DFT results

GaPt2Mn [#123]
functional: BLYP
remark: not the ground state; doubtful: it includes the strain energy of another functional's geometry
formation energy: -0.42 eV per atom

Al3B2P5 [#44]
functional: LDA
formation energy: -0.38 eV per atom

Rh3Ag2Sb [P-3m1]
functional: PBEsol
formation energy: -0.04 eV per atom

CdBe2Se3 [#9]
functional: MACE-MPA-0 (machine-learned potential)
formation energy: -0.69 eV per atom

Ni2In2SnSb [P-4m2]
functional: HSE06
formation energy: -0.21 eV per atom

ZnGaAlSe3Te [P1]
functional: LDA
formation energy: -0.62 eV per atom

Cu2ScLaO4 [#164]
functional: mBEEF
formation energy: -2.48 eV per atom

Bi2S2Se [#160]
functional: HSE06+D3(BJ)
formation energy: -0.46 eV per atom

BiCs4AsSb4 [#42]
functional: r2SCAN-L
remark: doubtful: it includes the strain energy of another functional's geometry
formation energy: -0.49 eV per atom

BiLu3Sb2O6 [#12]
functional: HSE06
formation energy: -2.38 eV per atom

PbCa2Cl6 [#12]
functional: MS1
remark: doubtful: it includes the strain energy of another functional's geometry
formation energy: -2.05 eV per atom

Sr2CN2O [#166]
functional: WC
remark: doubtful: it includes the strain energy of another functional's geometry
formation energy: -1.52 eV per atom

MoTa3 [#71]
functional: HSE06
remark: doubtful: it includes the strain energy of another functional's geometry
formation energy: -0.13 eV per atom

AlNiCuHf [#216]
functional: HSE06
remark: doubtful: it includes the strain energy of another functional's geometry
formation energy: -0.51 eV per atom

Al5P2As2Bi [R3m]
functional: PET-OMat-S (machine-learned potential)
formation energy: -0.36 eV per atom

ordered PbS0.8Se0.2 [#166]
functional: HSE06
formation energy: -0.58 eV per atom